DFT results

Task: estimate the r2SCAN+D4 result for Zn2Ge2AsP3 (space group Fmm2).
Answer: effective mass of electrons 0.17 m_0

Q: What does HSE06 hybrid DFT give for CuNH2 (space group Cmcm)?
A: The calculated band gap is 3.0 eV.